orthorhombic ordered Na0.5Li0.5AgTe in Pmc21 by r²SCAN+rVV10 => density 5.88 g/cm³, cohesive energy 2.95 eV/atom
β-arsenic tritelluride by r²SCAN+D4 => density 6.20 g/cm³, energy above competing phases 19 meV/atom [experiment: As2Te3 (monoclinic, C2/m): density = 6 g/cm³ (single crystal, 293 K)]
orthorhombic Hf2SrRaO6 in Cmcm by PBEsol => density 8.95 g/cm³
orthorhombic NiCa6Ge in Amm2 by r2SCAN => density 2.42 g/cm³, cohesive energy 2.83 eV/atom
trigonal GaNb3HfC3 in P3m1 by r2SCAN => density 8.90 g/cm³, energy above competing phases -17 meV/atom, states at Fermi level 0.09 per eV per atom
triclinic SbOF3 in P-1 by rev-vdW-DF2 => density 4.66 g/cm³
rhombohedral RbSbTe2 in R-3m by r²SCAN+rVV10 => density 5.21 g/cm³, energy above competing phases -4 meV/atom, cohesive energy 2.76 eV/atom
cubic VCsI3 in Pm-3m by r²SCAN+rVV10 => density 5.01 g/cm³, energy above competing phases 93 meV/atom, cohesive energy 3.18 eV/atom
monoclinic ordered GeSe0.75S0.25 in Pm by r²SCAN+rVV10 => density 5.04 g/cm³, energy above competing phases 31 meV/atom, cohesive energy 3.65 eV/atom
trigonal Pb2BO6N in P3 by r²SCAN+rVV10 => density 5.92 g/cm³, cohesive energy 4.80 eV/atom
orthorhombic Au2GeS3 in Cmc21 by r2SCAN => density 5.55 g/cm³, energy above competing phases 47 meV/atom, cohesive energy 3.47 eV/atom
monoclinic RuAsP in P21/c by r²SCAN+rVV10 => density 7.36 g/cm³, energy above competing phases 11 meV/atom, cohesive energy 5.01 eV/atom [experiment: RuAsP (loellingite, Pnnm): density = 7.41 g/cm³ (298 K)]
K2Te2Se in Immm by r²SCAN+rVV10 => density 4.09 g/cm³, cohesive energy 2.72 eV/atom
MnGe3Te4 in P3m1 by r²SCAN+rVV10 => density 6.30 g/cm³, energy above competing phases 49 meV/atom, cohesive energy 3.35 eV/atom
tetragonal InVO4 (indium vanadate) in I41/amd by PBEsol => density 5.21 g/cm³ [experiment: InVO4 (phase not stated): density = 4.61 g/cm³ (crystalline phase)]
tetragonal HgPdCs2H6 in I4/mmm by r2SCAN => density 5.34 g/cm³, energy above competing phases 70 meV/atom, cohesive energy 2.19 eV/atom
orthorhombic CrNa2As in Cmcm by r²SCAN+rVV10 => density 3.20 g/cm³, energy above competing phases 168 meV/atom, cohesive energy 2.53 eV/atom
tetragonal Cu2TlLi2Te3 in P-4m2 by r2SCAN => density 6.29 g/cm³, energy above competing phases 78 meV/atom, cohesive energy 2.97 eV/atom, states at Fermi level 0.39 per eV per atom
trigonal GaYTeO6 in P312 by r2SCAN => density 5.76 g/cm³, energy above competing phases -14 meV/atom, cohesive energy 5.17 eV/atom
orthorhombic ordered Cs0.5Rb0.5Br2.5Cl0.5 in Pmn21, nonmagnetic calculation by r²SCAN+rVV10 => density 3.90 g/cm³, cohesive energy 2.44 eV/atom
PbLa2S4 in Pnma by r²SCAN+rVV10 => density 5.48 g/cm³, energy above competing phases 71 meV/atom, cohesive energy 5.34 eV/atom
Ba3Hg2Sb4 in C2/m by r²SCAN+rVV10 => density 6.96 g/cm³, energy above competing phases -15 meV/atom, cohesive energy 3.05 eV/atom, states at Fermi level 0.12 per eV per atom
monoclinic InS (indium monosulfide) in C2/m by rev-vdW-DF2 => density 5.16 g/cm³ [experiment: InS (Pnnm): density = 5.18 g/cm³]
hexagonal ZrH3 (zirconium trihydride) in P63/mmc by r2SCAN => density 5.14 g/cm³, energy above competing phases 20 meV/atom, cohesive energy 3.63 eV/atom, states at Fermi level 0.33 per eV per atom